We ran r2SCAN+rVV10 on the reaction Ru(tmm)(CO)3 → Ru(CO)3* + tmm* (Ru(tmm)(CO)3 = tricarbonyl(trimethylenemethane)ruthenium) at a full inhibitor layer of CF3COOH (bound by CF3COOH → C2O2F3* + ½ H2; 6.1 per nm²) on pristine Cu(111) (supercell area of 1.48 nm²) (remark: not checked against measurements; a surface atom is drawn up, over an unknown barrier; from a constrained structure, not a true saddle) and found that its saddle-point energy relative to the isolated reactants is 3.46 eV, its activation barrier relative to the adsorbed state is 3.80 eV and its inhibitor-induced shift in transition-state energy (inhibited minus uninhibited surface, each at its best site) is 4.00 eV.
When the reaction HfCl4 → HfCl4* (between the inhibitors) at a full inhibitor layer of trimethoxy(propyl)silane (bound by Si(nPr)(OMe)3 + H* → SiC5H13O2* + CH4O; 2.0 per nm²) on a-TiO2 (4.1 OH/nm²) (supercell area of 1.46 nm²) is calculated with ωB97M-V//r2SCAN+rVV10 (remark: not checked against measurements; one patch of a glass that a learned potential made; the top may be a constrained point on the way into the layer), the saddle-point energy relative to the isolated reactants is -0.67 eV and the activation barrier relative to the adsorbed state is 1.00 eV.
We ran optB88-vdW//r2SCAN+rVV10 on the reaction O-[C3H9Si]* + TaCl5 → O-TaCl4* + [C3H9Si]Cl at a full inhibitor layer of (dimethylamino)trimethylsilane (bound by SiMe3(NMe2) + H* → SiC3H9* + C2H7N; 0.7 per nm²) on amorphous SiO2 with a methylated surface, used as a model of SiOCH, having 2.8 Si-CH3 and 1.4 OH per square nanometer (supercell area of 1.45 nm²) (remark: not checked against measurements; one patch of a glass that a learned potential made; the slab may have a lower form) and found that its saddle-point energy relative to the isolated reactants is 1.01 eV, its activation barrier relative to the adsorbed state is 1.72 eV, its reaction energy with the products still adsorbed, referenced to the separated reactants is -0.85 eV and its overall reaction energy, separated reactants to separated products is -0.15 eV.
When the reaction [C4H7O]* + Ru(tmm)(CO)3 → [C4H7O]Ru(tmm)(CO)2* + CO (Ru(tmm)(CO)3 = tricarbonyl(trimethylenemethane)ruthenium) at a full inhibitor layer of butanal (bound by butanal → C4H7O* + ½ H2; 5.9 per nm²), less one molecule per cell, on bare Mo(110) (1.54 nm² cell) is calculated with optB88-vdW//r2SCAN+rVV10 (remark: not checked against measurements; from a constrained structure, not a true saddle), the saddle-point energy relative to the isolated reactants is 2.26 eV and the activation barrier relative to the adsorbed state is 2.75 eV.
We ran r2SCAN+rVV10 on the reaction Hf(NMe2)4 → Hf(NMe2)3* + NMe2* (Hf(NMe2)4 = tetrakis(dimethylamido)hafnium) at a full inhibitor layer of aniline (bound by aniline → C6H6N* + H*; 4.5 per nm²), less one molecule per cell, on bare (001) face of TiSi2 in the C54 structure (Strukturbericht notation) (supercell area of 1.57 nm²) (remark: not checked against measurements; other bonds change too; the slab has a lower form) and found that its saddle-point energy relative to the isolated reactants is 0.69 eV, its activation barrier relative to the adsorbed state is 1.59 eV, its inhibitor-induced shift in transition-state energy (inhibited minus uninhibited surface, each at its best site) is 3.51 eV and its reaction energy with the products still adsorbed, referenced to the separated reactants is -0.17 eV.
We ran r2SCAN on r2SCAN+rVV10 geometries on the reaction Si-O + H2 → Si-H + H-O of one molecule with one Si-O bond in amorphous carbon-doped silicon oxide (SiCOH) with a methyl/Si molar ratio of unity (represented by Si22C22O33H66) (attack on Si bonded to 3 O and 1 C, cleaving one typical 1.63 Å bond to O that bridges 2 Si at 148°) (remark: barely checked against measurements; the glass is a bond-switching model; probably about 0.2 eV too low, to judge by coupled cluster on molecules) and found that its TS energy (relative to the isolated molecule and bare glass) is 2.76 eV and its ΔE‡ relative to the molecule's lowest minimum beside the bond is 2.67 eV.
When the reaction WCl5 → WCl5* (between the inhibitors) at a full inhibitor layer of bis(dimethylamino)dimethylsilane (bound by SiMe2(NMe2)2 → SiC4H12N* + C2H6N*; 1.3 per nm²) on bare W(110) (1.48 nm² cell) is calculated with r2SCAN+rVV10 (remark: not checked against measurements; the top may be a constrained point on the way into the layer), the saddle-point energy relative to the isolated reactants is -1.45 eV.
When the reaction AlCl3 → AlCl2* + Cl* at a full inhibitor layer of aniline (bound by aniline → C6H6N* + ½ H2; 1.9 per nm²), less one molecule per cell, on pristine Ru(0001) (supercell area of 1.57 nm²) is calculated with r2SCAN+rVV10 (remark: not checked against measurements), the saddle-point energy relative to the isolated reactants is -2.79 eV, the activation barrier relative to the adsorbed state is 0.04 eV, the inhibitor-induced shift in transition-state energy (inhibited minus uninhibited surface, each at its best site) is -0.17 eV and the reaction energy with the products still adsorbed, referenced to the separated reactants is -3.21 eV.